DFT results

## RuO(cymene) adsorbed on Ru(10-15) precovered with 8.9 O per nm², 1.69 nm² cell, cymene: p-cymene
r2SCAN+rVV10//rev-vdW-DF2 results
remark: the same calculation in rev-vdW-DF2 missed its lab check on clean surfaces; the layer rearranges into a higher form than its reference, and a lower one may exist; a bond is so stretched that an adsorbate may be little more than its pieces; the layer has a lower arrangement that the search missed; the search may have missed a lower arrangement of the layer; it binds differently on the clean surface
change in adsorption energy relative to the clean surface (positive = weaker binding): 1.45 eV